First-principles data

amorphous SiOCN with 11% H (modelled as Si40O40N18C10H14), one CO molecule, at one cell's lowest site, centred 3.05 Å from the nearest atom of the undisturbed glass, closest contact C to H 2.34 Å / rev-vdW-DF2 on r2SCAN+rVV10 geometries (remark: not checked against measurements; the glass is a bond-switching model; for the intact gas, which may also react with the glass) / solution energy (from the free gas, negative if bound) -0.37 eV
AlH<sub>3</sub>I(ads) on Cu(111) / rev-vdW-DF2 (remark: this method missed its lab check; a bond is so stretched that an adsorbate may be little more than its pieces; some starts fell apart, so it may be short-lived) / formation energy (against Al(s), HI(g) and H2(g)) -2.00 eV